Formula  System  Method  Remark  Film resistivity ρ at t = 5 nm, T = 295 K [μΩ·cm]  Film resistivity ρ at t = 10 nm, T = 295 K [μΩ·cm]  Film resistivity ρ at t = 20 nm, T = 295 K [μΩ·cm]
CrB-type CaSi  single-crystalline, (100) top surface, in-plane current with I ⟂ [001], specularity parameter p = 0 at all surfaces  r²SCAN + a Boltzmann size-effect model  not checked against measurements; its bulk resistivity comes from a calculation that missed its lab check  94.8  80.3  72.6